monoclinic YAuSe2 (Pc, no. 7); r²SCAN; electron effective mass along c 0.11 m0; effective electron mass in the b direction 0.55 m0; effective mass of electrons normal to the (100) plane 3.4 m0
orthorhombic OsCl3F (Pmma, no. 51); r²SCAN+rVV10; electron effective mass me* along the a direction 2.6 m0; electron effective mass along c 3.9 m0; effective electron mass in the b direction 4.6 m0
monoclinic Rb3Sr2TaO6 (C2/m, no. 12); r²SCAN; effective electron mass at 9° to the [101] direction 0.52 m0; effective electron mass in the b direction 0.60 m0; effective electron mass at 3° to the [10−1] direction 0.61 m0
orthorhombic EuY2TaO7 (Cmcm, no. 63); r²SCAN; electron effective mass me* along the a direction 13 m0; effective electron mass in the b direction 34 m0
triclinic C9H8BrNO2 (P-1, no. 2); r²SCAN+rVV10; effective electron mass m*e (∥ [10−1]) 3.3 m0; effective electron mass in the b direction 6.2 m0
Na2ScSbS4 (Imma); r²SCAN; electron effective mass me* along the a direction 0.53 m0; effective electron mass in the b direction 0.75 m0; electron effective mass along c 3.3 m0
KNaSmNbO5 (P4/nmm); r²SCAN; mn* parallel to the (001) plane 0.78 m0; electron effective mass along c 1.1 m0
tetragonal Cs2VCl5F (I4mm, no. 107); r²SCAN+U+rVV10; mn* parallel to the (001) plane 18 m0; electron effective mass along c 9.4 m0